Computed values

revPBE0 predicts that monoclinic ordered AgGaS1.5Te0.5 in #5 (biaxial ε_∥ = +0.75%, (010) plane) has a volume of 24.5 Å³/atom.

HSE06 gives MgCuAl in Imma (at 5 GPa) a calculated band gap of 0.00 eV.

SevenNet-0 (machine-learned potential) predicts that CdAlSiN3 in P21 has a lowest optical phonon at the zone centre (negative if imaginary) of 105.4 cm⁻¹.

r²SCAN-L predicts that ReAlGe in P4/nmm has a volume of 14.4 Å³/atom.

HSE06 gives Sr3CaSe8 in P2 (+1.6% uniaxial strain along [001]) a volume of 28.7 Å³/atom.

PBEsol gives orthorhombic IrRu2W in #63 a volume of 14.0 Å³/atom.

HSE06 predicts that trigonal InCdTlCl6 in #149 has an energy of formation of -1.24 eV/atom.

vdW-DF-cx predicts that orthorhombic InCd3La6 in #25 (remark: doubtful) has a density of states within about 0.2 eV of the Fermi level of 1.242 states/eV per atom.

r²SCAN+D3(BJ) predicts that 2H-AlAgO2 (biaxial ε_∥ = +0.75%, (11-20) plane) has a lowest optical phonon at the zone centre (negative if imaginary) of 49.56 cm⁻¹, a mean electronic relative permittivity of 5.337 and a long-wavelength refractive index (mean over directions) of 2.310.

PBEsol+SOC predicts that orthorhombic ordered MnSb0.2As0.8 in #71 has a density of states within about 0.2 eV of the Fermi level of 0.485 states/eV per atom, a largest spin moment on one atom of 3.743 μB and a largest orbital moment on one atom, in size of 0.032 μB.

MS-B86bl predicts that hexagonal SnZr6Al in #187 has an energy of formation of -0.35 eV/atom.

HSE06 gives tetragonal AuZnSr2Ba2 in #115 a calculated band gap of 0.00 eV.

r²SCAN+rVV10 gives GeS2 in Cmc21 a lattice constant a of 3.412 Å, a lattice constant b of 5.907 Å, a lattice constant c of 11.81 Å, a density of 3.815 g/cm³, a mean distance to the nearest neighbour of 2.404 Å and a mean distance from S to its 3 nearest neighbours of 2.405 Å. Measurements on GeS2 (phase not stated) find a density of 2.94 g/cm³ (287 K).

optB88-vdW predicts that hexagonal Ga2Mg in #191 has a density of states within about 0.2 eV of the Fermi level of 0.365 states/eV per atom.

r2SCAN gives gamma′-Co3Nb a lattice constant a of 3.602 Å, a density of 9.587 g/cm³ and a mean distance to the nearest neighbour of 2.547 Å.

PBEsol gives Ca4GeAs in P4/mmm (remark: without LO-TO splitting) a top optical phonon of 209 cm-1.

PBEsol predicts that orthorhombic ordered In0.5Al0.5P0.5Sb0.5 in #26 has a longitudinal speed of sound in a polycrystal of 4.654 km/s, a transverse speed of sound in a polycrystal of 2.534 km/s and an elastic Debye temperature of 281.2 K.

optB88-vdW predicts that In2Ga2S3Se in R3m has a calculated smallest direct gap of 0.754 eV.

vdW-DF3-opt2 gives cubic Ru2AlSc in #225 an energy of formation of -0.56 eV/atom.

PBEsol gives orthorhombic AgNiCo in #44 (constrained to the CoNiCu lattice) a lowest optical phonon at the zone centre (negative if imaginary) of 181.3 cm⁻¹.

PBEsol predicts that monoclinic ordered PbGe1.5Si1.5 in #6 has a calculated band gap of 0.00 eV.

mBEEF gives NaMgRhH6 in F-43m a calculated band gap of 3.72 eV.

r2SCAN gives tetragonal BiGa2Rh4V4Sb in #82 (constrained to the Nb4Rh4Ga2BiSb lattice) a lowest optical phonon at the zone centre (negative if imaginary) of 69.47 cm⁻¹.

r2SCAN predicts that orthorhombic SnPt2Ba2SbGe4 in #38 has a volume of 23.6 Å³/atom.